Computed values

r²SCANh predicts that CuMnVO4 (Cmcm, orthorhombic) has a theoretical minimum direct band gap of 2.21 eV, a mass density of 4.83 g/cm³ and an energy relative to competing phases of 19 meV/atom.